Calculated properties

Task: estimate the r2SCAN+D3(BJ)-ATM+SOC result for the (11-20) surface plane of AuCu5Sn6 in R-3, No. 148 (slab thickness = 3.6 Å).
Answer: work function Φ 4.45 eV

Task: estimate the HSE06 hybrid DFT result for TiNiCuAl in F-43m, No. 216.
Answer: N(E) within ~0.2 eV of EF 0.323 states/eV per atom and average vF 4.347 10⁵ m/s

Q: What does PET-OMAD-S (machine-learned potential) give for the (11-20) surface of CaLa2Ir in R-3m (4.1 Å film)?
A: The surface energy σ is 0.81 J m-2.

Q: What does DFT (PBEsol) give for a substitutional tungsten impurity at the molybdenum site (W(Mo)) in NbMoCo6 in Pmm2, No. 25 (1 out of 4)?
A: The substitution energy E_sub is -0.11 eV.